| formula | space group | case | method | remark | result |
|---|---|---|---|---|---|
| K2SiH6 | P-3m1 | - | r2SCAN+D4 | - | theoretical band gap 2.21 eV |
| SrBiSe2F | - | Ti substituting for Bi in a sheet, 1 in 4 | LDA | doubtful | work function 4.70 eV |